Computed values

Compound	Space group	System	Method	Cell volume per atom [Å^3/atom]
AlScBi2O6	P4/mmm, tetragonal	at p = 4 GPa	PW91	12.0